Simulation summary

r²SCAN gives intermetallic ZrTi5Rh6 [No. 65] a zirconium site moment of 0.11 μ_B.

r²SCAN gives intermetallic V8Cr2Ir [No. 12] a main component V_zz of the EFG tensor at Cr of 1.57 ×10²¹ V/m², a quadrupole asymmetry parameter for chromium of 0.05, a modulus of the chromium nuclear quadrupole coupling e²Qq/h of 5.69 MHz and a Cr NQR frequency ν_NQR (highest line) of 2.85 MHz.